Computed values

According to r2SCAN, a suspended (111)-oriented film, 1.24 nm in thickness, of TiSi2 (No. 70) (cell axes a, b, c in order of increasing length, atomic layers: 20, termination: Si on both faces, unrelaxed outermost Si–Si interlayer spacing: 0.28 Å, temperature: 300 K, transport direction: [1-10]) (remark: not checked against measurements; partly reconstructed from the ideal cut) has a ballistic conductance per width (Fermi level shifted by -0.2 eV) of 7.59 G₀/nm, a ballistic conductance per width (Fermi level shifted by -0.1 eV) of 7.67 G₀/nm, a ballistic conductance per width (Fermi level shifted by +0.1 eV) of 6.28 G₀/nm and a ballistic conductance per width (Fermi level shifted by +0.2 eV) of 5.52 G₀/nm.

At the PBEsol on rescaled r2SCAN geometries level, a free-standing 0.43 nm thick (0001) film of WC (P-6m2) (3 atomic layers, both faces W-terminated, 300 K, current along [11-20]) (remark: not checked against measurements; very sensitive to the Fermi level) shows a ballistic conductance per width of 3.56 G₀/nm, a ballistic conductance per cross-sectional area of 0.650 ×10¹⁵ S/m², a ratio to the bulk's ballistic conductance per area of 2.14 and a ratio to the bulk's conductivity (at the same constant relaxation time) of 2.35.

At the r2SCAN level, a suspended (110)-oriented film, 0.75 nm in thickness, of CoSi2 (No. 225) (4 atomic layers thick, top surface covered by an ordered hydrogen overlayer at 5 atoms nm⁻², T = 300 K, current ∥ [1-10]) (remark: not checked against measurements) shows a ballistic conductance per width (Fermi level shifted by -0.2 eV) of 6.24 G₀/nm, a ballistic conductance per width (Fermi level shifted by -0.1 eV) of 6.85 G₀/nm, a ballistic conductance per width (Fermi level shifted by +0.1 eV) of 6.12 G₀/nm and a ballistic conductance per width (Fermi level shifted by +0.2 eV) of 4.77 G₀/nm.

According to PBEsol on rescaled r2SCAN geometries, a suspended (100)-oriented film, 0.61 nm in thickness, of ScAl3 (No. 221) (3-atomic-layer slab, Al termination on both surfaces, 300 K, current ∥ [010]) (remark: not checked against measurements) has a ballistic conductance per width (Fermi level shifted by -0.2 eV) of 8.27 G₀/nm, a ballistic conductance per width (Fermi level shifted by -0.1 eV) of 7.25 G₀/nm, a ballistic conductance per width (Fermi level shifted by +0.1 eV) of 4.06 G₀/nm and a ballistic conductance per width (Fermi level shifted by +0.2 eV) of 3.82 G₀/nm.

At the RPBE on rescaled r2SCAN geometries level, a suspended (100)-oriented film, 0.5 nm in thickness, of Nb (No. 229) (thickness 3 ML, temperature 300 K, current direction [001]) (remark: not checked against measurements) shows a ballistic conductance per width of 7.09 G₀/nm, a ballistic conductance per cross-sectional area of 1.10 ×10¹⁵ S/m², a ratio to the bulk's ballistic conductance per area of 0.579 and a ratio to the bulk's conductivity (at the same constant relaxation time) of 0.566.

At the r2SCAN level, a suspended (11-20)-oriented film, 1.78 nm in thickness, of MoP (No. 187) (thickness 11 ML, temperature 300 K, current direction [0001]) (remark: not checked against measurements; magnetic here, unlike the bulk, perhaps spuriously; functionals differ widely on its moments) shows a ballistic conductance per width of 11.3 G₀/nm, a ballistic conductance per cross-sectional area of 0.493 ×10¹⁵ S/m², a ratio to the bulk's ballistic conductance per area of 0.672, a ratio to the bulk's conductivity (at the same constant relaxation time) of 0.412 and a share of the ballistic conductance in the majority spin channel of 57 %.

According to r2SCAN on rescaled PBEsol geometries, a suspended (100)-oriented film, 0.78 nm in thickness, of Pt (No. 225) (thickness 4 ML, temperature 300 K, current direction [011]) (remark: not checked against measurements) has a ballistic conductance per width of 15.3 G₀/nm, a ballistic conductance per cross-sectional area of 1.50 ×10¹⁵ S/m², a ratio to the bulk's ballistic conductance per area of 0.739 and a ratio to the bulk's conductivity (at the same constant relaxation time) of 0.515.

According to PBEsol on rescaled r2SCAN geometries, a suspended (111)-oriented film, 1.11 nm in thickness, of Ir (No. 225) (5 atomic layers thick, top surface covered by an ordered hydrogen overlayer at 7.8 atoms nm⁻², T = 300 K, current ∥ [1-21]) (remark: not checked against measurements) has a ballistic conductance per width of 21.5 G₀/nm, a ballistic conductance per cross-sectional area of 1.51 ×10¹⁵ S/m², a ratio to the bulk's ballistic conductance per area of 0.744, a ratio to the bulk's conductivity (at the same constant relaxation time) of 0.565 and a ratio to the clean film's ballistic conductance (along the same crystal direction) of 0.843.

At the PBEsol on rescaled r2SCAN geometries level, a free-standing 1.05 nm thick (110) film of RuAl (Pm-3m) (5 atomic layers, with 7.9 H atoms/nm² adsorbed in an ordered layer on the top face, 300 K, current along [1-10]) (remark: not checked against measurements; functionals differ widely on its moments) shows a ballistic conductance per width of 9.71 G₀/nm, a ballistic conductance per cross-sectional area of 0.715 ×10¹⁵ S/m², a ratio to the bulk's ballistic conductance per area of 0.522, a ratio to the bulk's conductivity (at the same constant relaxation time) of 0.434 and a ratio to the clean film's ballistic conductance (along the same crystal direction) of 0.775.

At the r2SCAN level, a suspended (100)-oriented film, 0.76 nm in thickness, of Rh (No. 225) (4 atomic layers thick, top surface covered by an ordered chlorine overlayer at 6.9 atoms nm⁻², T = 300 K, current ∥ [001]) (remark: not checked against measurements) shows a ballistic conductance per width of 15.0 G₀/nm, a ballistic conductance per cross-sectional area of 1.53 ×10¹⁵ S/m², a ratio to the bulk's ballistic conductance per area of 0.642 and a ratio to the bulk's conductivity (at the same constant relaxation time) of 0.374.

According to PBEsol on rescaled r2SCAN geometries, a suspended (110)-oriented film, 4.05 nm in thickness, of Cu (No. 225) (thickness 32 ML, temperature 300 K, current direction [1-10]) (remark: not checked against measurements) has a ballistic conductance per width of 60.1 G₀/nm, a ballistic conductance per cross-sectional area of 1.15 ×10¹⁵ S/m², a ratio to the bulk's ballistic conductance per area of 0.976 and a ratio to the bulk's conductivity (at the same constant relaxation time) of 0.936.

At the r2SCAN level, a free-standing 1.17 nm thick (010) film of NiSi (Pnma) (7 atomic layers, with 3.5 H atoms/nm² adsorbed in an ordered layer on the top face, 300 K, current along [100]) (remark: not checked against measurements) shows a ballistic conductance per width of 7.55 G₀/nm, a ballistic conductance per cross-sectional area of 0.501 ×10¹⁵ S/m², a ratio to the bulk's ballistic conductance per area of 0.773, a ratio to the bulk's conductivity (at the same constant relaxation time) of 0.494 and a ratio to the clean film's ballistic conductance (along the same crystal direction) of 0.838.

At the PBEsol on rescaled r2SCAN geometries level, a suspended (111)-oriented film, 1.82 nm in thickness, of AlIr (No. 221) (21-atomic-layer slab, Al termination on both surfaces, 300 K, current ∥ [10-1]) (remark: not checked against measurements) shows a ballistic conductance per width (Fermi level shifted by -0.2 eV) of 11.5 G₀/nm, a ballistic conductance per width (Fermi level shifted by -0.1 eV) of 9.81 G₀/nm, a ballistic conductance per width (Fermi level shifted by +0.1 eV) of 7.68 G₀/nm and a ballistic conductance per width (Fermi level shifted by +0.2 eV) of 6.74 G₀/nm.

According to RPBE on rescaled r2SCAN geometries, a free-standing 0.57 nm thick (001) film of TaP (I41md) (4 atomic layers, unlike faces with the top one Ta-terminated, 300 K, current along the less conductive in-plane <100> axis) (remark: not checked against measurements; functionals differ widely on its moments) has a ballistic conductance per width of 4.95 G₀/nm, a ballistic conductance per cross-sectional area of 0.668 ×10¹⁵ S/m², a ratio to the bulk's ballistic conductance per area of 13.2, a ratio to the bulk's conductivity (at the same constant relaxation time) of 7.21 and a share of the ballistic conductance in the majority spin channel of 49 %.

According to r2SCAN, a suspended (110)-oriented film, 0.99 nm in thickness, of Al2Cu (No. 140) (ordered hydrogen adsorption at 4.9 atoms/nm² on the upper face of a slab of 9 atomic planes, each side ending in Al initially 1.35 Å from the Al plane beneath, conduction along [001] at 300 K) (remark: not checked against measurements) has a ballistic conductance per width (Fermi level shifted by -0.2 eV) of 7.87 G₀/nm, a ballistic conductance per width (Fermi level shifted by -0.1 eV) of 8.59 G₀/nm, a ballistic conductance per width (Fermi level shifted by +0.1 eV) of 7.16 G₀/nm and a ballistic conductance per width (Fermi level shifted by +0.2 eV) of 6.08 G₀/nm.

According to r2SCAN, a suspended (110)-oriented film, 2.23 nm in thickness, of Mo (No. 229) (thickness 10 ML, temperature 300 K, current direction [001]) (remark: not checked against measurements) has a ballistic conductance per width of 36.4 G₀/nm, a ballistic conductance per cross-sectional area of 1.26 ×10¹⁵ S/m², a ratio to the bulk's ballistic conductance per area of 1.03 and a ratio to the bulk's conductivity (at the same constant relaxation time) of 0.911.

At the PBEsol on rescaled r2SCAN geometries level, a suspended (110)-oriented film, 0.7 nm in thickness, of AlTi (No. 123) (indices of the four-atom cell, 5 atomic layers, both faces Al-terminated, 300 K, current along [1-10]) (remark: not checked against measurements; functionals differ widely on its moments) shows a ballistic conductance per width of 8.68 G₀/nm, a ballistic conductance per cross-sectional area of 0.963 ×10¹⁵ S/m², a ratio to the bulk's ballistic conductance per area of 1.08 and a ratio to the bulk's conductivity (at the same constant relaxation time) of 1.05.

According to PBEsol on rescaled r2SCAN geometries, a suspended (001)-oriented film, 1.77 nm in thickness, of NbAs (No. 109) (12 atomic layers thick, inequivalent surfaces, Nb-terminated top covered by an ordered nitrogen overlayer at 8.3 atoms nm⁻², T = 300 K, current ∥ the less conductive in-plane ⟨100⟩ axis) (remark: not checked against measurements) has a ballistic conductance per width (Fermi level shifted by -0.2 eV) of 9.28 G₀/nm, a ballistic conductance per width (Fermi level shifted by -0.1 eV) of 8.44 G₀/nm, a ballistic conductance per width (Fermi level shifted by +0.1 eV) of 5.28 G₀/nm and a ballistic conductance per width (Fermi level shifted by +0.2 eV) of 3.97 G₀/nm.

At the r2SCAN level, a suspended (110)-oriented film, 1.05 nm in thickness, of AlRh (No. 221) (5 atomic layers thick, top surface covered by an ordered fluorine overlayer at 8 atoms nm⁻², T = 300 K, current ∥ [001]) (remark: not checked against measurements) shows a ballistic conductance per width of 8.06 G₀/nm, a ballistic conductance per cross-sectional area of 0.593 ×10¹⁵ S/m², a ratio to the bulk's ballistic conductance per area of 1.27, a ratio to the bulk's conductivity (at the same constant relaxation time) of 0.890 and a ratio to the clean film's ballistic conductance (along the same crystal direction) of 0.893.

According to r2SCAN, a suspended (110)-oriented film, 3.04 nm in thickness, of AlNi (No. 221) (15 atomic layers thick, top surface covered by an ordered hydrogen overlayer at 8.6 atoms nm⁻², T = 300 K, current ∥ [001]) (remark: not checked against measurements) has a ballistic conductance per width of 32.6 G₀/nm, a ballistic conductance per cross-sectional area of 0.832 ×10¹⁵ S/m², a ratio to the bulk's ballistic conductance per area of 0.842, a ratio to the bulk's conductivity (at the same constant relaxation time) of 0.692 and a ratio to the clean film's ballistic conductance (along the same crystal direction) of 0.883.

At the PBEsol on rescaled r2SCAN geometries level, a suspended (100)-oriented film, 1.9 nm in thickness, of RuSi (No. 221) (13-atomic-layer slab, Si termination on both surfaces, 300 K, current ∥ [011]) (remark: not checked against measurements) shows a ballistic conductance per width of 15.5 G₀/nm, a ballistic conductance per cross-sectional area of 0.634 ×10¹⁵ S/m², a ratio to the bulk's ballistic conductance per area of 1.40 and a ratio to the bulk's conductivity (at the same constant relaxation time) of 0.771.

At the RPBE on rescaled PBEsol geometries level, a suspended (111)-oriented film, 0.8 nm in thickness, of Co (No. 225) (thickness 4 ML, temperature 300 K, current direction [1-21]) (remark: not checked against measurements; a lower magnetic state may have been missed) shows a ballistic conductance per width (Fermi level shifted by -0.2 eV) of 13.1 G₀/nm, a ballistic conductance per width (Fermi level shifted by -0.1 eV) of 12.0 G₀/nm, a ballistic conductance per width (Fermi level shifted by +0.1 eV) of 12.6 G₀/nm and a ballistic conductance per width (Fermi level shifted by +0.2 eV) of 13.6 G₀/nm.

At the PBEsol on rescaled r2SCAN geometries level, a suspended (110)-oriented film, 0.45 nm in thickness, of TiN (No. 225) (thickness 3 ML, temperature 300 K, current direction [001]) (remark: not checked against measurements) shows a ballistic conductance per width of 4.92 G₀/nm, a ballistic conductance per cross-sectional area of 0.854 ×10¹⁵ S/m², a ratio to the bulk's ballistic conductance per area of 0.754 and a ratio to the bulk's conductivity (at the same constant relaxation time) of 0.415.

According to RPBE on rescaled r2SCAN geometries, a free-standing 0.69 nm thick (111) film of Al (Fm-3m) (3 atomic layers, with 7.3 H atoms/nm² adsorbed in an ordered layer on the top face, 300 K, current along [1-21]) (remark: not checked against measurements) has a ballistic conductance per width (Fermi level shifted by -0.2 eV) of 7.38 G₀/nm, a ballistic conductance per width (Fermi level shifted by -0.1 eV) of 7.87 G₀/nm, a ballistic conductance per width (Fermi level shifted by +0.1 eV) of 7.61 G₀/nm and a ballistic conductance per width (Fermi level shifted by +0.2 eV) of 8.26 G₀/nm.